Simulation summary

formula, system, method, remark, transition level above valence band of amorphous HfO2 (+2/+1) [eV]
an O vacancy with added N near the interface of amorphous HfO2 on amorphous SiO2 (model 2), 0.3 Å into the amorphous HfO2 from interface 1, HSE, one site in one model; a metastable level; this method missed its lab check, 1.16